Calculated properties

## orthorhombic Ru₂BiKO₆ in Imm2, no. 44, -4.5% uniaxial strain along [001], other dimensions held
DFT (r2SCAN) results
D(E) averaged from about 0.2 eV below to about 0.2 eV above EF: 0.259 states/eV per atom
spin polarisation in the vicinity of the Fermi level: -96.93 %
maximum spin magnetic moment on a single atom: 1.389 μ_B
uniaxial tensile stress (negative in compression): -14.05 GPa